With PET-MAD-S 1.6 (machine-learned potential), we obtain for dimolybdenum nitride in P63/mmc a lowest optical-branch frequency at the BZ center (negative for an imaginary mode) of 85.78 cm⁻¹.

Calculations on In2NiCo2 in R3m (in the Co2NiAl2 lattice) with PET-OMat-S (machine-learned potential) (remark: without LO-TO splitting) yield a highest-frequency Γ mode without LO–TO splitting of 327 cm⁻¹.

Calculations on VRuZr2N4 in P3m1 with GGA-PBEsol yield a density of states within about 0.2 eV of the Fermi energy of 0.539 states/eV per atom.

With r2SCAN meta-GGA, we obtain for CdCuAgSiSe4 in I-4 (remark: doubtful) an average κ_L at 300 K of 1.210 W/(m K), a lattice thermal conductivity perpendicular to the c axis at 300 K of 1.304 W/(m K), a κ_ph ∥ c at 300 K of 1.024 W/(m K) and a mean phonon thermal conductivity κ_ph at 300 K, excluding phonon-isotope scattering of 1.218 W/(m K).

With mBEEF, we obtain for Cs2PdSe2 in Immm a volume of 34 Å3/atom.

Calculations on SrSiSn3 in Fmm2 (in the SrAlSn3 lattice) with GGA-PBEsol yield a mean NN distance of 2.868 angstrom and an average distance from the Si site to its 5 nearest neighbors of 2.763 angstrom.

With GGA-PBEsol, we obtain for BiCdLiF6 in P3 an orientationally averaged effective hole mass (harmonic average) of 1.659 m_e, an arithmetic mean of the Voigt and Reuss shear moduli of 31.35 GPa, an isotropic Young's modulus in the Voigt–Reuss–Hill (VRH) scheme of 83.10 GPa, an elastic stiffness coefficient c11 of 107.1 GPa and an elastic stiffness coefficient c12 of 56.73 GPa.

Calculations on La4Ti3O12 in R-3 (+0.75% biaxial strain in the (0001) plane) with r2SCAN meta-GGA yield an energy relative to the unstrained structure of 1.489 meV per atom and a mean in-plane stress σ_∥ (positive = tensile) of 2.565 GPa.

Calculations on ordered Al0.5Ga0.5 in P-6m2 (in the MgGa lattice) with vdW-DF3-opt1 yield a calculated bandgap of 0.0 eV.

Calculations on ordered In0.25Ga0.75P in R3m with r2SCAN meta-GGA yield a volume of 22 Å3/atom.

Calculations on NbPdGa in P-6m2 with SG4 yield a density of states within about 0.2 eV of the Fermi energy of 0.702 states/eV per atom and a Fermi velocity averaged over the Fermi surface of 2.660 10⁵ m/s.

Calculations on BiSr4Te2Br in I4/mmm with PBEsol+D3 yield an enthalpy of formation of -1.7 eV atom⁻¹.

Calculations on YZrCu in P4/nmm with MACE-MPA-0 (machine-learned potential) yield a bulk elastic modulus of 72 GPa.

Calculations on Co2ZrAs2 in I4/mmm (in the ZrCo2P2 lattice) with r²SCAN+rVV10 yield a density of states within about 0.2 eV of the Fermi energy of 0.311 states/eV per atom, a spin polarisation in the vicinity of the Fermi level of -13.24 % and a maximum local spin moment of 0.664 μB.

With SevenNet-l3i5 (machine-learned potential), we obtain for Cs2Se2O5 in P1 an enthalpy of formation of -1.3 eV atom⁻¹.

With r2SCAN meta-GGA, we obtain for AlGa2InP4 in I-4 a lowest optical-branch frequency at the BZ center (negative for an imaginary mode) of 99.84 cm⁻¹, an average κ_L at 300 K of 37.05 W/(m K), a lattice thermal conductivity perpendicular to the c axis at 300 K of 38.16 W/(m K), a κ_ph ∥ c at 300 K of 34.84 W/(m K) and a mean phonon thermal conductivity κ_ph at 300 K, excluding phonon-isotope scattering of 37.62 W/(m K).

Calculations on NbW2CN2 in Imm2 with r2SCAN meta-GGA yield a bulk resistivity at room temperature of 27 uOhm cm.

With DFT-LDA, we obtain for Al4NAs2Bi in I-4 a bulk elastic modulus of 83 GPa.

Calculations on AuPt in R-3m with MACE-MPA-0 (machine-learned potential) (remark: without LO-TO splitting) yield a highest-frequency Γ mode without LO–TO splitting of 151 cm⁻¹.

Calculations on K2TeBr4I2 in I4/m (-3% equibiaxial strain in (001)) with GGA-PBEsol (remark: without LO-TO splitting) yield a highest-frequency Γ mode without LO–TO splitting of 184 cm⁻¹.

With GGA-PBEsol, we obtain for VNa2KO4 in I-42m (pressurized to 2.5 GPa) (remark: without LO-TO splitting) a highest-frequency Γ mode without LO–TO splitting of 828 cm⁻¹.

Calculations on ordered In0.4Sc0.6N in C2/m with r2SCAN meta-GGA yield a volume of 12 Å3/atom.

Calculations on ferroelectric lithium metatantalate (+3% [0001] uniaxial strain, lateral dimensions fixed) with PET-OMat-S (machine-learned potential) yield a lowest optical-branch frequency at the BZ center (negative for an imaginary mode) of 135.4 cm⁻¹.

With HSE06 hybrid DFT, we obtain for ZnHg2CdTe4 in P-4m2 a lowest optical-branch frequency at the BZ center (negative for an imaginary mode) of 25.39 cm⁻¹.